First-principles data

According to r2SCAN+rVV10, perovskite-phase SrZrO3 with 1 strontium substituted for zirconium and 1 oxygen vacancy for every 8 formula units (most favorable arrangement found, P1 symmetry, no external stress) (remark: not checked against measurements) has an average length of the bonds to strontium of 2.602 Å, a shortest Sr–ligand distance of 2.313 Å, an effective number of nearest neighbors around Sr of 6.7, a maximum displacement d_max of Sr from its ideal site of 0.36 Å, an average length of the bonds to zirconium of 2.092 Å and a shortest Zr–ligand distance of 1.889 Å.

According to r2SCAN+rVV10, wurtzite SrO with 4 Be on Sr sites in a 16-formula-unit supercell (one special quasirandom structure, stress-free, space group P1) (remark: not checked against measurements; the wurtzite cell is probably only metastable; the wurtzite cell's phonons weren't tested) has an average length of the bonds to strontium of 2.461 Å, an effective number of nearest neighbors around Sr of 4.7, an average length of the bonds to beryllium of 1.568 Å and an effective number of nearest neighbors around Be of 3.

According to r2SCAN+rVV10, perovskite SrZrO3 with 2 Bi substituting for Sr and 1 Sr vacancy per 8 formula units (lowest-energy configuration found, zero stress, space group Pm) (remark: not checked against measurements) has an average length of the bonds to strontium of 2.661 Å, a shortest Sr–ligand distance of 2.483 Å, an effective number of nearest neighbors around Sr of 7.9, a maximum displacement d_max of Sr from its ideal site of 0.23 Å, an average length of the bonds to bismuth of 2.343 Å and a shortest Bi–ligand distance of 2.260 Å.